DFT results

r²SCAN molecular dynamics predicts that the recoil ejection of Hf from the surface of hydroxylated monoclinic HfO2(001), with 7.6 bridging OH per nm², then modified (OH replaced by F: 0.9 per nm²) (kick along the outward normal to the Hf atom, which has 5 Hf-O and 1 Hf-F bonds to the surface and lies 1.75 Å below the highest atom, 1.06 nm² cell at 0 K, one trajectory after a recoil of 17.22 eV, the departing fragment being the kicked atoms with any ligands that hung on them, less any that have broken away) (remark: may be off, as the trajectory didn't conserve energy well) has a normal-component kinetic energy of the leaving fragment at 13.3 fs of 14.49 eV, a normal-component kinetic energy of the leaving fragment at 25.3 fs of 11.60 eV, a normal-component kinetic energy of the leaving fragment at 40.3 fs of 8.93 eV, a normal-component kinetic energy of the leaving fragment at 58.3 fs of 6.91 eV, a normal-component kinetic energy of the leaving fragment at 77.8 fs of 4.70 eV and a normal-component kinetic energy of the leaving fragment at 103.3 fs of 3.13 eV.